Calculated properties

- CsHg5Cl11 (cesium mercury chloride) in C2/m, #12, (110) surface, Cl-terminated, with HgCl beneath, from the bulk band edges: HSE06 electron affinity χ 4.13 eV
- Cu3In2GaSe6 in C2, (20-1) surface, ending in Se over Cu3In3Se4, from the bulk band edges: r2SCAN electron affinity χ 4.82 eV
- cadmium monosulfide (CdS) in R3m, #160, (10-14) surface, Cd-terminated, with S beneath, from the bulk band edges: HSE06 electron affinity χ 4.73 eV [expt.: CdS (P63mc): electron affinity = 4.5 eV]
- Ca2VO4 (calcium vanadium oxide) in Pbam, #55, (010) surface, CaO-terminated, with O beneath, from the bulk band edges: HSE06 electron affinity χ 1.19 eV
- K2PdP2 (potassium palladium phosphide) in Cmcm, #63, (110) surface, K-terminated, with P beneath, from the bulk band edges: r²SCAN+rVV10 electron affinity χ 0.73 eV
- BaSiO3 in C2/c, (11-1) surface, ending in O (out of SiO) over O, Si (out of SiO) and O, from the bulk band edges: HSE06 electron affinity χ 1.09 eV
- Cs2TaCl6 (cesium tantalum chloride) in Fm-3m, #225, (110) surface, terminated by 2 Cl, with Cs2TaCl2 beneath, from the bulk band edges: HSE06 electron affinity χ 3.66 eV
- (11-20)-oriented CdGaPS surface in R3m, #160, CdGaPS-terminated, with CdGaPS beneath, from the bulk band edges: r2SCAN electron affinity χ 4.07 eV
- VRuAs in F-43m, (311) surface, ending in Ru over As, from the bulk band edges: HSE06 electron affinity χ 3.29 eV
- (11-1)-oriented CuAlSeS surface in Cc, #9, Cu-terminated, with S beneath, from the bulk band edges: r2SCAN electron affinity χ 3.46 eV
- (001)-oriented monoclinic lanthanum scandium borate surface in C2/c, #15, O-terminated, with O and B beneath, from the bulk band edges: r2SCAN electron affinity χ 2.09 eV
- Zn2Ge3O8 in P4332, (110) surface, ending in half a plane of Ge2O4 over 2 O, from the bulk band edges: r2SCAN electron affinity χ 5.00 eV
- (10-14)-oriented Tl2Zr3OF12 surface in R-3m, #166, terminated by half a plane of F, with half a plane of F and F beneath, from the bulk band edges: HSE06 electron affinity χ 2.66 eV
- Nd3FeGaSe7 in P63, (11-20) surface, ending in Nd over Nd and Se, from the bulk band edges: HSE06 (remark: 4f levels left out) electron affinity χ 2.18 eV
- (011)-oriented BaAgScSe2S surface in Cmcm, #63, Ag-terminated, with SeS beneath, from the bulk band edges: HSE06 electron affinity χ 3.50 eV
- (100)-oriented SrTi(PO4)2 surface in C2/c, #15, terminated by half a plane of Sr, with O beneath, from the bulk band edges: r2SCAN electron affinity χ 1.65 eV
- (10-10)-oriented LiClO4·3H2O surface in P6_3mc, #186, terminated by half a plane of Li, with 2 H beneath, from the bulk band edges: r²SCAN+rVV10 electron affinity χ 1.53 eV
- marcasite LiO2 in Pnnm, (001) surface, ending in LiO2 over LiO2, from the bulk band edges: r2SCAN electron affinity χ 4.32 eV
- TiGe2O6 in C2/c, (100) surface, ending in O over Ti, from the bulk band edges: HSE06 electron affinity χ 4.20 eV
- BaSr5O6 (barium strontium oxide) in C2/m, #12, (131) surface, BaSr5O6-terminated, with BaSr5O6 beneath, from the bulk band edges: r2SCAN electron affinity χ 0.35 eV
- CeHf3O8 in P-1, (010) surface, ending in O over O and O, from the bulk band edges: r2SCAN electron affinity χ 4.94 eV
- (100)-oriented K2VO2F3 surface in Pnma, #62, terminated by 2 O, with K, F, V and KF beneath, from the bulk band edges: r2SCAN electron affinity χ 3.40 eV
- Cu2InGaSe4 (copper indium gallium selenide) in I-4, #82, (101) surface, Se-terminated, with In, Se and Ga beneath, from the bulk band edges: r2SCAN electron affinity χ 4.79 eV
- CaLa2PtO6 (calcium lanthanum platinum oxide) in P2_1/c, #14, (010) surface, O-terminated, with O and La beneath, from the bulk band edges: r2SCAN electron affinity χ 2.26 eV
- scheelite-type barium molybdate(VI) in I4_1/a, #88, (110) surface, O-terminated, with O beneath, from the bulk band edges: r2SCAN electron affinity χ 2.94 eV
- calcium nitride bromide (Ca2NBr) in R-3m, #166, (0001) surface, terminated by half a plane of Br, with Ca beneath, from the bulk band edges: HSE06 electron affinity χ 2.68 eV
- MgZnSi2P4 in I-4, (001) surface, ending in half a plane of MgSi over 2 P, from the bulk band edges: HSE06 electron affinity χ 2.98 eV
- CsAlCl4 in Pnma, (100) surface, ending in Cl over Cs, from the bulk band edges: HSE06 electron affinity χ 0.99 eV
- BaZn(BO3)F in P-6, (11-22) surface, ending in O over BaZnBF, from the bulk band edges: HSE06 electron affinity χ 1.48 eV
- (001)-oriented Al4(P2S6)3 surface in C2, #5, terminated by 9 S, with 3 P beneath, from the bulk band edges: HSE06 electron affinity χ 3.66 eV
- NaGdO2 (sodium gadolinium oxide) in I4_1/amd, #141, (001) surface, O-terminated, with NaGd beneath, from the bulk band edges: r2SCAN electron affinity χ 0.15 eV
- (10-17)-oriented LaAgTeS surface in R-3m, #166, Ag-terminated, with La beneath, from the bulk band edges: r²SCAN+rVV10 electron affinity χ 2.81 eV